First-principles data

K2FeSe2O6 (R-3m) | DFT-HSE06 (remark: doubtful: it includes the strain energy of another functional's geometry) | formation energy: -1.4 eV/atom
Ta₃Fe₂Cu (P4/mmm, no. 123) | MACE-MPA-0 (machine-learned potential) | formation energy: 0.0 eV/atom
Cd₃LaZr₂ (P4/mmm, no. 123) | rVV10 | formation energy: -0.1 eV/atom
Zn₃Sn₅ (Pmmm, no. 47) | MS-PBEl (remark: doubtful: it includes the strain energy of another functional's geometry) | formation energy: 0.1 eV/atom
Y₂ScZn₆Al₆ (Fmmm, no. 69) | DFT-r2SCAN | formation energy: -0.4 eV/atom
KAgTlAlS₄ (I4̄, no. 82) | WC (remark: doubtful: it includes the strain energy of another functional's geometry) | formation energy: -0.7 eV/atom
Ag8Tl (I4/mmm) | PET-MAD-S 1.6 (machine-learned potential) | formation energy: 0.0 eV/atom
Pt₂Cu₂Al (R3̄m, no. 166) | DFT-r2SCAN | formation energy: -0.1 eV/atom
Pb₂HfNbO₆ (Fm3̄m, no. 225) | SevenNet-l3i5 (machine-learned potential) | formation energy: -2.2 eV/atom
NbSnS2Se2 (P-3m1) | rev-vdW-DF2 | formation energy: -0.7 eV/atom
Ni₈AgAu (P2/m, no. 10) | DFT-r2SCAN | formation energy: 0.2 eV/atom
PtAu (Cmmm, no. 65) | mBEEF | formation energy: 0.0 eV/atom
SrCa₄Mg (P4/mmm, no. 123) | DFT (LDA) | formation energy: 0.0 eV/atom
WCoPt₂ (P4/mmm, no. 123) | DFT-PBEsol (remark: not the ground state) | formation energy: -0.1 eV/atom
ScNiC₂ (P4/nmm, no. 129) | DFT-HSE06 | formation energy: -0.3 eV/atom
Rb₂MgHgF₆ (Fm3̄m, no. 225) | PET-MAD-S 1.6 (machine-learned potential) | formation energy: -2.9 eV/atom
Co₄Cu₃ (I4/mmm, no. 139) | MACE-MPA-0 (machine-learned potential) | formation energy: 0.1 eV/atom
TiV₃Pb₂Ge₂ (P3m1, no. 156) | BEEF-vdW (remark: doubtful) | formation energy: 0.2 eV/atom
LaAuSTe (R3̄m, no. 166) | MACE-MPA-0 (machine-learned potential) (remark: doubtful: it includes the strain energy of another functional's geometry) | formation energy: -1.3 eV/atom
Mo₂WSi₃C₆ (P3m1, no. 156) | LAK | formation energy: 0.1 eV/atom
La₂SeO₅ (Aem2, no. 39) | r2SCAN+rVV10 (remark: doubtful: it includes the strain energy of another functional's geometry) | formation energy: -2.8 eV/atom
TiV₃Mn₈ (P4̄m2, no. 115) | PET-OMat-S (machine-learned potential) | formation energy: -0.2 eV/atom
MgPtPd2 (P4/mmm) | RPA@r2SCAN | formation energy: -0.5 eV/atom
Ti₃WCN₂ (Imm2, no. 44) | DFT-r2SCAN | formation energy: -1.2 eV/atom